Calculated properties

O vacancy with added H near the amorphous Al$_2$O$_3$/amorphous InGaZnO$_4$ interface, 2.0 Å into the amorphous Al2O3 from interface 1 / r2SCAN (remark: one site in one model; the defect moves or rebonds away from this site; a lower structure may be missing; the passivant doesn't stay bonded at the defect; includes a wider rearrangement of the stack; its depth differs with its charge; not checked against measurements) / binding energy (positive if bound) relative to a free H atom (Fermi level at the VBM of amorphous InGaZnO4) 4.64 eV / binding energy (positive if bound) relative to a free H atom (Fermi level at mid-gap of amorphous InGaZnO4) 3.89 eV / binding energy (positive if bound) relative to a free H atom (Fermi level at the CBM of amorphous InGaZnO4) 3.13 eV
clean tantalum (110) surface, ordered monolayer of the sulfonic acid C18H38O3S (R-SO3H → RSO3* + ½ H2, R = octadecyl) / rev-vdW-DF2 (remark: this kind of calculation missed its lab check) / packing density with the lowest energy per molecule (out of 3.72, 4.35 and 5.21) 3.72 molecules/nm²
B3-type AlN with cation-site occupancies of 4.17% Sr and 4.17% Zr, stress-free, one quasi-random Al44Sr2Zr2N48 cell / HSE06 on r2SCAN+rVV10 geometries (remark: not checked against measurements) / highest filled level relative to the wurtzite phase's (aligned at the anions) 0.57 eV / lowest empty level relative to the wurtzite phase's (aligned at the anions) -0.94 eV
the gas-phase ligand exchange BCl(CH2CH3)2 + Zn(C2H5)2 → B(CH2CH3)3 + Zn(C2H5)Cl / ωB97X-D3(BJ) / B-Cl distance (reacting bond in the first reactant) 1.78 Å / B-Cl Mayer bond order (reacting bond in the first reactant) 1.27 / Hirshfeld charge on the B in the first reactant 0.19 e / Zn-C distance (reacting bond in the second reactant) 1.96 Å / Zn-C Mayer bond order (reacting bond in the second reactant) 0.97 / Hirshfeld charge on the Zn in the second reactant 0.48 e
bare Rh(111), ordered monolayer of the phosphonic acid C11H25O4P (R-PO(OH)2 → RPO3H* + ½ H2, R = 11-hydroxyundecyl), 4.02 molecules per nm², 1 per cell / BEEF-vdW on rev-vdW-DF2 geometries (remark: this kind of calculation missed its lab check; such changes were mostly too negative) / change in work function on coating -1.43 eV
H-saturated Si(100)-2×1 (two H per dimer, one on each Si), reaction Si-H* + BMe3 → Si-BMe2* + CH4 (ligand exchange on a hydrogen-ended surface), 1.18 nm² cell / RPBE//r2SCAN+rVV10 (remark: not checked against measurements) / activation barrier (from the adsorbed state) 1.27 eV / transition-state energy (relative to the separated reactants) 1.48 eV / reverse barrier (from the adsorbed products) 1.26 eV / overall barrier (largest rise from any state to a later one, desorption included) 1.48 eV
SrTiO$_3$(001) (tetragonal, SrO-terminated), bare before adsorption of 7.4 HBr per nm², 1.21 nm² cell / HSE06//r2SCAN+rVV10 (remark: a rebuilt layer, which a real surface needn't reach) / highest occupied level of the slab's upper half (relative to vacuum) -7.79 eV / lowest unoccupied level of the slab's upper half (relative to vacuum) -4.59 eV
Ru(10$\bar{1}$0) with 9.8 O/nm² on the terrace, etch step *RuO + *O → RuO2(g) (the Ru is an adatom, and takes O from the terrace), 0.92 nm² cell / rev-vdW-DF2//r2SCAN+rVV10 (remark: not checked against measurements; a structure isn't fully relaxed; another form of the site takes a further ligand with no barrier; its electronic state is in doubt; r2SCAN+rVV10's magnetism here may be an artefact; the open-shell product is less sure) / overall barrier (largest rise from any state to a later one, desorption included) 2.66 eV
TaN (P$\bar{6}$2m), nickel interstitial / PBEsol on r2SCAN geometries (remark: not checked against measurements; may not be converged with the cell's size) / solution energy (against bulk Ni) 5.61 eV
bond scission in adsorbed C$_2$H$_4$ to give 2 CH$_2$* on the Hf/N-terminated surface of HfN(100) / harmonic transition-state theory on r2SCAN+rVV10//rev-vdW-DF2 (remark: the same calculation in rev-vdW-DF2 missed its lab check on barriers) / log10 of the forward rate constant in s⁻¹ (200 °C) -3.8 / log10 of the forward rate constant in s⁻¹ (300 °C) -0.8 / log10 of the forward rate constant in s⁻¹ (400 °C) 1.3 / log10 of the backward rate constant in s⁻¹ (300 °C, per site at unit coverages) 3.5 / log10 of the reaction probability per collision from the gas (300 °C) -4.3
amorphous gallium zinc oxide with an atomic Ga:Zn ratio of 2:1, Ga atom (with a share of the trapped electrons; neighbours O at 1.88, 1.90 and 1.93 Å; nearest metal Ga at 2.59 Å; 1.49 Å from the defect) at an O vacancy with one H 2.8 Å away (charge -1; as H on metal; the missing O was bonded to 2 Ga and 1 Zn; the metals nearest to the vacant site are Ga at 1.5 Å, Ga at 1.5 Å, Zn at 2.6 Å, Ga at 3.5 Å and Zn at 3.5 Å) / LAK ΔSCF on r2SCAN geometries (remark: not checked against measurements; a learned potential made the glass; metals trap two of the electrons; without the cell's charged background, about 0.2 eV higher per unit of positive charge) / core-level Ga 2p binding-energy shift (relative to its element's mean in the defect-free film) -0.39 eV
alpha-Al2O3 (R-3c), Au on Al's site, net spin 1 μB at charge +1 and 2 μB at charge 0 / HISS (remark: this method missed its lab check) / transition level above valence band (+1/0) 2.94 eV / transition level below conduction band (+1/0) 6.51 eV
amorphous indium zinc oxide with an atomic In:Zn ratio of 1:2, O atom (bonded to 2 In and 2 Zn at 1.97 to 2.34 Å), defect-free, quenched sample 7 / LAK on r2SCAN geometries (remark: such values missed their lab check; a learned potential made the glass; the sign means little, as η is near 1) / quadrupole coupling C_Q of ¹⁷O 2.04 MHz
La-substituted Si site in an a-SiO$_2$ stack with TaN(001) electrodes on both sides and 4.0 more O per square nanometre, 9.6 Å from the electrode's outer plane at interface 1, in the amorphous SiO2, at a site bonded to 4 O, 8.0×10¹³ per cm² / LAK (remark: one site in one model; the defect moves or rebonds away from this site; a lone defect's would differ; not checked against measurements) / formation energy at the electrode's Fermi level (against double hcp La and Si) -1.14 eV
adsorbed Al(CH$_3$)$_2$ on the aluminum-terminated (100) surface of RuAl already bearing 1.9 PF$_3$ per square nanometer, 1.07 nm² cell / RPBE//rev-vdW-DF2 (remark: the same calculation in rev-vdW-DF2 missed its lab check on clean surfaces) / formation energy (against Al(s), CH4(g) and H2(g)) 1.12 eV / change in adsorption energy from the clean surface (positive if weaker) -0.34 eV
a Se vacancy with added 2 H near the interface of amorphous Al2O3 on monolayer WSe2, 1.6 Å into the monolayer WSe2 from interface 1 / HISS (remark: one site in one model; includes a wider rearrangement of the stack; not checked against measurements) / binding energy (positive if bound) relative to 2 free H atoms (charge 0 before and after) 5.19 eV / binding energy (positive if bound) relative to 2 free H atoms (charge -1 before and after) 5.26 eV / binding energy (positive if bound) relative to 2 free H atoms (charge -2 before and after) 5.70 eV / binding energy (positive if bound) relative to 2 free H atoms (Fermi level at the VBM of monolayer WSe2) 6.79 eV / binding energy (positive if bound) relative to 2 free H atoms (Fermi level at mid-gap of monolayer WSe2) 5.62 eV / binding energy (positive if bound) relative to 2 free H atoms (Fermi level at the CBM of monolayer WSe2) 5.59 eV